compound	space group	case	method	result
Mn-Ga compound MnGa	Cmcm	-	DFT-r2SCAN	longest distance from Mn to its first shell of neighbours 3.016 Å
Mn2AlB2 MAB phase	Cmmm	+1% uniaxial deformation along [100]	DFT-r2SCAN	longest distance from Mn to its first shell of neighbours 2.152 Å; mean transverse strain -0.330 %
Ta-Mn-Mo compound Ta8MnMo	P-1	-	DFT-r2SCAN	longest distance from Mn to its first shell of neighbours 2.715 Å
beta-MnB	-	+1% equibiaxial strain in (100)	DFT-r2SCAN	longest distance from Mn to its first shell of neighbours 2.242 Å; strain normal to the (100) plane -0.789 %
Mn-Fe compound MnFe2	Cmcm	-2.4% equibiaxial strain in (100)	DFT-r2SCAN	longest distance from Mn to its first shell of neighbours 2.491 Å; strain normal to the (100) plane 1.876 %
Cr-Mn compound Cr2Mn	Cmcm	+1.6% equibiaxial strain in (010)	DFT-r2SCAN	longest distance from Mn to its first shell of neighbours 2.853 Å; strain normal to the (010) plane -1.341 %
manganese chromium selenide (MnCr2Se4)	P-1	-2% equibiaxial strain in (001)	DFT-PBEsol	longest distance from Mn to its first shell of neighbours 2.592 Å; strain normal to the (001) plane 1.758 %
iron manganese boride (FeMn3B2)	Fmm2	+2% equibiaxial strain in (001)	DFT-r2SCAN	longest distance from Mn to its first shell of neighbours 2.704 Å; strain normal to the (001) plane -2.345 %